Simulation summary

Formula & Space group & System & Functional & Remark & Result \\
\hline
hexagonal Mo2HfWS8 & P-6m2 & - & HSEsol+SOC & - & density of states within about 0.4 eV of the Fermi level 0.080 states/eV per atom \\
AuCd2AlS4 & I-42m & - & AK13 & doubtful & hole mass (harmonic mean over directions) 2.312 m_e \\
monoclinic Hg2PdRb2Cl8 & C2/m & sheared by +1.5% between the [010] and [001] axes & HSE12 & - & calculated band gap 3.89 eV \\
orthorhombic AlIn3Sb3As & Pmm2 & - & r2SCAN & doubtful: the gap is so narrow that the bands may be inverted & mean electron effective mass 0.03 electron masses \\
orthorhombic RhB2 & Pmmn & - & rMS-RPBEl & - & density of states within about 0.2 eV of the Fermi level 0.477 states/eV per atom \\
cubic NiTaSi & F-43m & -2% equibiaxial strain in (001) & r2SCAN & - & volume 14.6 Å³ per atom \\
orthorhombic AgGe2SiP4 & Fmm2 & - & PBEsol+D3 & - & density of states within about 0.2 eV of the Fermi level 0.180 states/eV per atom \\
InAl2P2N & Imm2 & - & PBEsol & - & lowest optical phonon at the zone centre (negative if imaginary) 121.6 cm⁻¹ \\
tetragonal TaLaPO & P4/nmm & - & HSE06 & - & lowest optical phonon at the zone centre (negative if imaginary) 58.64 cm⁻¹ \\
triclinic ZnMgSi2Sb3P & P1 & -1.6% [001] uniaxial strain & r2SCAN & - & energy relative to the unstrained cell 1.806 meV/atom; uniaxial stress, positive in tension -1.364 GPa \\
α-germanium monosulfide & - & - & optB88-vdW & without LO-TO splitting & highest zone-center phonon frequency 311 cm⁻¹ \\
cubic RhPtMnHf & F-43m & - & OFR2 & - & volume 15.8 Å³ per atom \\